Computed values

With r²SCAN ΔSCF on r²SCAN+rVV10 geometries, we obtain for a surface Zn atom (bonded to 3 O, and to N of the adsorbate; 1.6 Å below the adsorbate-free surface's top heavy atom; one of 2 alike) beside intact adsorbed N2H4 on InGaZnO$_4$ (amorphous, bare surface) (θ = 0.86 nm⁻²) (remark: its lab check passed, but had no case like this; one small patch, and a learned potential made the glass; its calibration, in a metal, may not carry over) a Zn 2p3/2 core-electron binding energy (CEBE) from the adsorbate-free substrate's vacuum level on a scale anchored to one measured line of 1027.57 eV.
With r²SCAN ΔSCF on r²SCAN+rVV10 geometries, we obtain for a surface Zn atom (bonded to 3 O and F; 1.3 Å below the surface's top heavy atom; one of 6 alike) of fluorinated wurtzite ZnO(0001), with 5.6 bridging F per nm² (remark: its lab check passed, but had no case like this; the slab has an unscreened polarization field; its calibration, in a metal, may not carry over) an E$_B$(Zn 2p3/2) (E$_{vac}$ = 0, calibrated to one experimental line) of 1027.05 eV.